Calculated properties

OsAl (space group Pm-3m), Au migration by the vacancy mechanism, on Os's site, paired with a vacancy of Os, rich limits set by the pure elements or spontaneous vacancies, ignoring other compounds; PBEsol on r2SCAN geometries (remark: the same calculation in r2SCAN missed its lab check; an upper bound; diffusion in real samples may be far faster); activation energy of diffusion with equilibrium vacancies (Os-rich) 4.38 eV; activation energy of diffusion with equilibrium vacancies (Al-rich) 3.67 eV